crystal; space group; method; result
AlAg3Sc4; P4/mmm; r²SCAN; "3d orbital population per Sc atom (occupied states) 1.9; occupied Sc 3d band centre relative to EF -1.81 eV; 4d orbital population per Ag atom (occupied states) 9.7; occupied Ag 4d band centre relative to EF -5.41 eV; 3p orbital population per Al atom (occupied states) 2.6; occupied Al 3p band centre relative to EF -2.48 eV"
Ca3TeS2; Immm; r²SCAN+rVV10; "density of states effective mass for electrons 0.87 m₀; electron effective density of states (Nc) at room temperature 2e+19 cm⁻³; ΔE to next CB 0.54 eV; valence-band hole effective mass 0.49 m₀; valence-band density-of-states effective mass 0.63 m₀; effective DOS Nv (T = 300 K) 1.3e+19 cm⁻³"
Ca6Pd3Ag; P21/m; r²SCAN; "EFG Vzz (Ag) -5.61 ×10²¹ V/m²; EFG asymmetry parameter η at the Ag site 0.84"
K2TeI4Cl2; C2/m; r²SCAN+rVV10; "E_above_hull 33 meV/atom; energy of cohesion 2.48 eV atom⁻¹; theoretical density 3.93 g/cm³; spin-orbit-corrected formation energy per atom -1.046 eV atom⁻¹"
CoIrSn4; P4/mmm; r²SCAN; "average QTAIM charge of Co -0.55 e; average QTAIM charge of Ir -1.35 e; average QTAIM charge of Sn 0.47 e"
Ta4SrS8; P-1; r²SCAN+rVV10; "EFG Vzz (Sr) -8.00 ×10²¹ V/m²; EFG asymmetry parameter η at the Sr site 0.47; Sr NQCC (absolute value) 59.0 MHz; highest Sr NQR frequency 9.66 MHz"
NiP2O7; C2; r²SCAN+U; "effective mass of holes at 17° to the a-axis 2.9 m₀; hole effective mass at 17° from the normal to the ab plane 5.8 m₀; hole effective mass along the b axis 26 m₀"
Au3Pd6Mn; Pbam; r²SCAN; "average QTAIM charge of Mn 0.96 e; average QTAIM charge of Pd -0.06 e; average QTAIM charge of Au -0.21 e"